Calculated properties

1. NiI2(ads) on Ni2Al3(10-11) with Al termination: rev-vdW-DF2 ΔZPVE on adsorption 0.02 eV, total net Bader charge summed over the adsorbate atoms -2.66 e, adsorbate-induced work function change, one adsorbate per 1.21 nm² 0.62 eV, largest harmonic frequency of the adsorbed species 213 cm⁻¹
2. Al(hfac)(CH3)2 adsorbed on Al/Cu-terminated θ-CuAl2(101), hfac: hexafluoroacetylacetonate: rev-vdW-DF2 (remark: some starts fell apart, so it may be short-lived) ΔZPVE on adsorption -0.02 eV, total net Bader charge summed over the adsorbate atoms -1.61 e, adsorbate-induced work function change, one adsorbate per 1.88 nm² 0.23 eV, largest harmonic frequency of the adsorbed species 3086 cm⁻¹
3. NO_ads on rhodium (100): rev-vdW-DF2 ΔZPVE on adsorption 0.07 eV, total net Bader charge summed over the adsorbate atoms -0.37 e, adsorbate-induced work function change, one adsorbate per 1.16 nm² 0.12 eV, largest harmonic frequency of the adsorbed species 1586 cm⁻¹